First-principles data

crystal; space group; system; theory; result
LiNaSe₄V₂; P2/m; -0.75% [001] uniaxial strain; DFT (PBEsol); "electronic density of states near the Fermi level (within about 0.2 eV) 0.990 states/eV per atom; spin polarization near EF 99.70 %; max. atomic spin moment ms 1.861 μB; E_strain 0.334 meV per atom; uniaxial stress (tension positive) -0.495 GPa"
CdO₂Sn; P4mm; -; r2SCAN+rVV10; atomic volume 16.6 Å³ per atom